Computed values

Calculations on PtHfTeSe6 (space group P2_1/m, no. 11) with r2SCAN+rVV10 yield a volume of 24.9 Å³/atom.
Calculations on CaCO3 (space group P6_3/mmc, no. 194) with r²SCAN yield a theoretical band gap of 4.08 eV.
Calculations on NiMoO3 (space group P2_1/m, no. 11) with r2SCAN+U yield a density of 5.99 g/cm³ and an energy above competing phases of 112 meV/atom.
Calculations on CaB2H8 (space group Pmna, no. 53) with HSE yield a theoretical least direct gap of 1.72 eV.
Calculations on SrCrO2 (space group Cmcm, no. 63) with r²SCAN yield a largest atomic moment of 2.76 μB, a magnetisation of 0.00 T and a lead of parallel spins over the best other order of -247 meV per magnetic atom.
Calculations on ZrNb2MnFe4 (space group R3m, no. 160) with r²SCAN (remark: the magnetic order is undecided) yield a net moment of 1.21 μB/atom.
Calculations on SrTi3Ag5 (space group Pmma, no. 51) with r²SCAN yield a density of 7.04 g/cm³, an energy above competing phases of 30 meV/atom, a cohesive energy of 3.46 eV/atom and a states at Fermi level of 0.38 per eV per atom.
Calculations on Th2Co2In (space group P4/mbm, no. 127) with r²SCAN yield a bulk modulus of 106 GPa.
Calculations on LiMn2Zn(111) (space group F-43m, no. 216) with r²SCAN yield a surface energy of 1.19 J/m2.
Calculations on β-KSiH3 (compare: mixture) with BEEF-vdW (remark: relaxed again to a volume 9% larger than its try's) yield a formation energy in BEEF-vdW of -0.144 eV per atom, a spread of the formation energy over BEEF-vdW's ensemble of 0.093 eV per atom, a spread of the energy above the mixture of its competing phases of 21 meV per atom and a share of the ensemble in which it lies below the mixture of its competing phases of 23 %.
Calculations on Lu5ZrMnCo9Si2 (space group P3m1, no. 156) with r²SCAN yield a bulk modulus of 133 GPa.
Calculations on InRu2O6 (space group P4_2/mnm, no. 136) with r²SCAN yield a theoretical band gap of 0.00 eV.
Calculations on YRhS3 (space group Pnma, no. 62) with r2SCAN+rVV10 yield a volume of 17.9 Å³/atom.
Calculations on GeReSeS2 (space group P21/c) with vdW-DF-cx yield a density of 6.80 g/cm³ and an energy above competing phases of 97 meV/atom.
Calculations on InZrTaN4 (space group Pnma, no. 62) with r²SCAN yield a volume of 13.4 Å³/atom.
With r²SCAN, we obtain for the (111) surface of Mg2FeH6 (space group Fm-3m) (no spin) an ionization energy of 4.41 eV.
With r²SCAN, we obtain for Mo2MnB2 (space group P4/mbm, no. 127) a theoretical band gap of 0.00 eV.
With r2SCAN+U, we obtain for Li8Mn3Ti4O15 (space group Cmc2_1, no. 36) a density of 3.76 g/cm³ and an energy above competing phases of 45 meV/atom.
With r2SCAN+rVV10, we obtain for PbSn6GeS8 (space group R3) (no spin) a volume of 25.9 Å³/atom.
Calculations on BaCo2SnN2 (space group Pmmn, no. 59) with r²SCAN yield a largest atomic moment of 1.52 μB, a magnetisation of 0.00 T, a size of the spin polarisation at Fermi level of 0.00 % and a lead of parallel spins over the best other order of -108 meV per magnetic atom.
With r²SCAN, we obtain for Co2SiPN4 (space group I-4, no. 82) a volume of 9.8 Å³/atom.
With r²SCAN, we obtain for TiAs (space group P63/mmc) an energy given off on taking up H2 of 0.39 eV per molecule and a mass that the first step takes up as H2 of 0.82 %.
Calculations on Nb2Fe3Sn (space group P6_3/mmc, no. 194) with r²SCAN yield a largest atomic moment of 2.63 μB, a magnetisation of 0.00 T, a size of the spin polarisation at Fermi level of 0.00 % and a lead of parallel spins over the best other order of -33 meV per magnetic atom.
Calculations on CsEuMgF6 (space group Imma, no. 74) with r2SCAN+rVV10 (remark: the magnetic order is undecided) yield a net moment of 0.67 μB/atom.
With r²SCAN, we obtain for AgGaAl2(01-12) (space group R-3m, no. 166) a surface energy of 0.81 J/m2.
Calculations on InAsSe3 (space group R-3, no. 148) with r2SCAN+rVV10 yield an energy of formation of -0.31 eV/atom.
Calculations on MoPO4·H2O (space group C2/c, no. 15) with r²SCAN yield a shear modulus of 34 GPa and a Young's modulus of 89 GPa.
With r²SCAN, we obtain for ZrMo2N4 (space group Pmmn) a net moment of 0.00 μB/atom.
With r2SCAN+rVV10, we obtain for Cu3Si2Bi3 (space group P1, no. 1) an energy of formation of 0.04 eV/atom.
Calculations on YScHfSe5 (space group C2/m, no. 12) with r2SCAN+rVV10 yield a density of 5.55 g/cm³, an energy above competing phases of 16 meV/atom and a cohesive energy of 5.46 eV/atom.
Calculations on Cs2KAs (space group P6_3/mmc, no. 194) with r2SCAN+rVV10 yield a volume of 42.8 Å³/atom.
With r2SCAN+rVV10, we obtain for Mg2NiP2 (space group Pmc2_1, no. 26) an energy of formation of -0.56 eV/atom.